Calculated properties

Within RPBE on r2SCAN geometries, Ni on C's site in HfC (space group Fm-3m) (remark: not checked against measurements) is found to have a defect formation energy of dissolved Ni, carbon chemical potential from diamond, Ni from its bulk of 3.28 eV.
A nearest-neighbor Ti_Si–C_Si pair in β-Si3N4 (total magnetization (μB): 0 for q = 0, 1 for q = -1, metastable minimum for q = -1) was studied in r²SCAN (remark: such energies were too low in their lab check), where its vertical emission energy for radiative electron capture at charge state 0 equals 1.17 eV, its vertical absorption energy for exciting an electron from the defect at charge -1 to the conduction band equals 2.58 eV, its E_em for hole capture at q = -1 (vertical, if radiative) equals 2.41 eV and its vertical photoionization energy for hole emission from charge state 0 equals 3.82 eV.
Within r²SCAN, an H atom (neighbours Ga at 1.62 Å (which has 3 O), Zn at 2.09 Å (3 O), In at 2.30 Å (5 O); nearest O at 2.63 and 2.71 Å) at an O vacancy holding one H (charge 0; as H on metal; the missing O was bonded to 2 In, 1 Ga and 1 Zn; nearest metals Ga at 1.8 Å, Zn at 2.0 Å, In at 2.3 Å, In at 3.6 Å and In at 3.7 Å) in amorphous InGaZnO4 quenched at 270 K/ps (remark: a learned potential made the glass; this form is never the stable one in HSE06) is found to have a N_s↑ − N_s↓ in the atom's PAW sphere of 0.001 electrons.
Within HSE06 + one-dimensional multiphonon theory, the Sc_Ce defect in ceria (CeO2) (net spin moment: 2 μB for charge +1, 1 μB for charge 0) (remark: the same atoms are lower as another defect; the carrier changes its orbital on the way; from an extrapolated curve; other routes probably dominate; such values missed their lab check badly, and real capture can be far faster) is found to have a direct MPE electron capture cross section at 300 K (initial charge +1) of 2.3e-20 cm², a direct MPE electron capture cross section at 150 K (initial charge +1) of 1.9e-21 cm², a direct MPE electron capture cross section at 450 K (initial charge +1) of 1.7e-19 cm², a direct multiphonon rate coefficient for electron capture at T = 300 K into the defect with initial charge q = +1 of 1.3e-13 cm³/s and an E_a of the electron capture cross section around 300 K, defect initially in charge state +1 of 0.12 eV.
Within RPBE//r2SCAN+rVV10, the reaction O-H* + Hf(NMe2)4 → O-Hf(NMe2)3* + HNMe2 (first ligand exchange) on hydroxyl-terminated hexagonal La2O3(0001) with a surface OH density of 10.0 nm⁻² (periodic surface cell, 1.20 nm²) (remark: r2SCAN+rVV10 missed its lab check on barriers; the path ends above the lowest product, and the step's own rise may be far lower) is found to have an overall kinetic barrier for reaction and desorption (largest cumulative climb between any state and a later one) of 1.38 eV.
gaseous GaCl2(dmp) (name: dichloro(3-dimethylaminopropyl)gallium) was studied in G0W0@ωB97X-D3(BJ)//ωB97X-D3(BJ) (remark: not checked against measurements), where its binding energy of occupied level 20, counted from the highest, with levels of like energy grouped equals 23.7 eV, its binding energy of occupied level 21, counted from the highest, with levels of like energy grouped equals 24.0 eV, its binding energy of occupied level 22, counted from the highest, with levels of like energy grouped equals 25.4 eV, its binding energy of occupied level 23, counted from the highest, with levels of like energy grouped equals 25.8 eV, its binding energy of occupied level 24, counted from the highest, with levels of like energy grouped equals 25.9 eV and its binding energy of occupied level 25, counted from the highest, with levels of like energy grouped equals 25.9 eV.
Within RPBE, cubic InAs (space group #216) ((001)[110] shear loading, all other σ_ij = 0) (remark: the same calculation in r2SCAN missed its lab check) is found to have an ideal shear strength τ_max (first peak of true stress vs. strain) of 6.29 GPa.
An O atom (bonded to 1 In, 1 Ga and 1 Zn; to 2 In, 1 Ga and 1 Zn without the defect; 2.65 Å from the defect) at interstitial H (charge -1; as H on metal; nearest metals Ga at 1.6 Å, In at 2.1 Å, In at 2.9 Å, Zn at 3.4 Å and Ga at 3.7 Å) in amorphous In-Ga-Zn-O (In:Ga:Zn = 2:1:3) was studied in LAK on r2SCAN geometries (remark: such values missed their lab check; a learned potential made the glass; usually not the lowest form at this charge; includes a lasting rearrangement of the glass), where its electric quadrupole coupling constant C_Q of the O-17 nucleus equals 3.45 MHz.